Fd-3m MgAl2O4(111) on Imma NiFe2O4(011) [spinel (111)], fit 3
functional: r²SCAN+rVV10 with HSE06 band edges
E_v(film) - E_v(substrate): -0.918 eV
E_c(film) - E_c(substrate): 3.84 eV

P2/c MgWO4(010)/I-42d CuGaSe2(101)
functional: r²SCAN+rVV10 with HSE06 band edges
E_v(film) - E_v(substrate): -2.81 eV
E_c(film) - E_c(substrate): 0.637 eV